Y2PdZn2 in #12 | DFT-r2SCAN | spectral width of the indefinite-permittivity range 0.00 eV | average imaginary part of the interband relative permittivity (800–2500 nm) 49
Hf3Ir2Ga3 in #189 | DFT-r2SCAN | volume-normalized absorption cross section of a small nanosphere in water (400–700 nm) 14 μm²/μm³ | volume-normalized absorption cross section of a small nanosphere in water (700–1350 nm) 3.8 μm²/μm³
Ca3Pt4Ga4 in I-43m | DFT-r2SCAN (remark: metallic, and in good metals electrons carry most of the heat) | K/μ 3.22 | speed of longitudinal sound waves 4.13 km s⁻¹ | S-wave velocity VS 1.93 km s⁻¹ | average speed of sound 2.18 km s⁻¹ | ΘD 236 K | theoretical minimum κL 0.59 W/m·K
TiNi7Sb2As2 in #139 | DFT-r2SCAN | Fermi-level DOS including spin-orbit effects 0.39 per eV per atom
KPb2OsO6 in #14 | DFT-r2SCAN | ωp 1.22 eV | vF,rms 2.28 ×10⁵ m/s | bulk resistivity × electron mean free path 80.1 ×10⁻¹⁶ Ω m² | lowest plasma frequency ωp 1.05 eV | plasma frequency along the direction where it is highest 1.48 eV | figure of merit ρλ along the optimal transport axis 55.9 ×10⁻¹⁶ Ω m²
In3BiSe in #11 | r²SCAN+rVV10 | ε′(633 nm) 10 | imaginary relative permittivity (2nk) at 633 nm 26
SrCaPdSi3 in Fmmm | DFT-r2SCAN | Sr 4d contribution to N(EF) in states per eV per Sr atom 0.30 | Ca 3d contribution to N(EF) in states per eV per Ca atom 0.22 | Pd 4d contribution to N(EF) in states per eV per Pd atom 0.19 | Si 3p contribution to N(EF) in states per eV per Si atom 0.35
Hf9Mo4Si in #194 | DFT-r2SCAN | hafnium 5d occupation number per atom 2.9 | centroid of the occupied Hf 5d PDOS (EF = 0) -1.77 eV | molybdenum 4d occupation number per atom 5.3 | centroid of the occupied Mo 4d PDOS (EF = 0) -2.11 eV | silicon 3p occupation number per atom 3.2 | centroid of the occupied Si 3p PDOS (EF = 0) -3.12 eV